formula	system	theory	remark	Mo 3d5/2 binding energy (referenced to the Fermi level, calibrated to one measured line) [eV]	Mo 3d5/2 core-level shift with respect to the substrate line [eV]
clean Mo(110)	surface Mo atom (bonded to 10 Mo, and to 2 C of the adsorbate; 0.1 Å below the adsorbate-free surface's top heavy atom) beside intact adsorbed Cr(CO)6, coverage 0.89 per nm²	PBEsol ΔSCF on r2SCAN+rVV10 geometries	its lab check passed, but had no case like this	227.47	-0.43